First-principles data

* orthorhombic ordered Hf₀.₇₅Zr₀.₂₅O₂ in Amm2: r²SCAN (remark: doubtful) hole mass (harmonic mean over directions) 1.272 m_e
* monoclinic GeHf₃O₈ in C2, applied [001]–[010] shear of +3.38%: r2SCAN+rVV10 (remark: doubtful) hole mass (harmonic mean over directions) 2.062 m_e
* CdHgS2 in Pmn21: GGA-PBEsol (remark: doubtful: the gap is so narrow that the bands may be inverted) hole mass (harmonic mean over directions) 0.091 m_e
* rhombohedral ordered Ge₀.₆Si₀.₄ in R3m, ε_biax = -2.4% in the (0001) plane: GGA-PBE (remark: doubtful: the gap is so narrow that the bands may be inverted) hole mass (harmonic mean over directions) 0.113 m_e
* trigonal InGa₂P₃ in P3m1, 8 GPa: TASK hole mass (harmonic mean over directions) 0.282 m_e
* orthorhombic ordered Zr₀.₇₅Hf₀.₂₅O₂ in Pmm2, +1.5% [100] uniaxial strain, lateral dimensions fixed: GGA-PBEsol (remark: doubtful) hole mass (harmonic mean over directions) 1.583 m_e
* orthorhombic ordered Sc₀.₇₅In₀.₂₅N in Cmmm, ε_biax = +1.2% in the (001) plane: DFT-LDA hole mass (harmonic mean over directions) 0.348 m_e, energy relative to the unstrained cell 5.045 meV/atom, mean in-plane stress, positive in tension 5.656 GPa
* orthorhombic Ca₂OF₂ in Cmmm: GGA-PBE (remark: doubtful) hole mass (harmonic mean over directions) 2.644 m_e
* trigonal Cd₂Zn₂SeSTe₂ in P3m1: revPBE hole mass (harmonic mean over directions) 0.254 m_e
* trigonal Sc₂BN₃ in P3m1: LAK hole mass (harmonic mean over directions) 2.142 m_e
* trigonal VBr₂ in P-3m1: LDA (VWN) (remark: not the ground state; doubtful) hole mass (harmonic mean over directions) 2.700 m_e
* cubic PbSrZrSnO₆ in F-43m: r2SCAN+rVV10 (remark: doubtful) hole mass (harmonic mean over directions) 1.448 m_e
* hexagonal ordered In₀.₅Ga₀.₅S in P-6m2: r2SCAN+D3(BJ) hole mass (harmonic mean over directions) 0.412 m_e
* orthorhombic Sr₂HfTiO₆ in Pmm2, applied [010]–[100] shear of +3%: GGA-PBEsol (remark: doubtful) hole mass (harmonic mean over directions) 1.289 m_e
* orthorhombic YScAlN₃ in Imm2, under biaxial strain of +3.6% in the (001) plane, other dimensions fixed: r²SCAN hole mass (harmonic mean over directions) 0.463 m_e, energy relative to the unstrained cell 41.52 meV/atom, mean in-plane stress, positive in tension 15.05 GPa
* hexagonal SnCd₃Br₈ in P-6m2: rev-vdW-DF2 hole mass (harmonic mean over directions) 1.541 m_e
* monoclinic ordered Ga₀.₂₅Al₀.₇₅As in Cm: DFT-LDA hole mass (harmonic mean over directions) 0.230 m_e
* quartz (SiO₂) in P3₂21, under biaxial strain of +1% in the (0001) plane, other dimensions fixed: r²SCAN (remark: doubtful: the differences between the cells may be largely numerical noise or rounding) hole mass (harmonic mean over directions) 3.247 m_e
* cubic Ba₂PSbO₆ in Fm-3m: r²SCAN hole mass (harmonic mean over directions) 0.916 m_e
* WMoSe4 in Pmmn, +1% biaxial strain in the (010) plane, other dimensions held: GFN1-xTB (tight binding) hole mass (harmonic mean over directions) 1.056 m_e, energy relative to the unstrained cell 2.166 meV/atom, mean in-plane stress, positive in tension 1.749 GPa
* rhombohedral Lu₄C₂TeSe in R3m: r2SCAN+D3(BJ) hole mass (harmonic mean over directions) 0.607 m_e
* monoclinic LaYScBiO₆ in Pm: optB86b-vdW hole mass (harmonic mean over directions) 2.393 m_e
* YSc2AlN4 in I4/mmm, +3% uniaxial strain along [100], other dimensions held: GGA-PBEsol (remark: doubtful: the gap is so narrow that the bands may be inverted) hole mass (harmonic mean over directions) 0.380 m_e
* monoclinic Mg₂Cd₂ZnHgTe₆ in C2, ε_biax = -0.5% in the (100) plane: r²SCAN hole mass (harmonic mean over directions) 0.267 m_e, energy relative to the unstrained cell 0.223 meV/atom, mean in-plane stress, positive in tension -0.216 GPa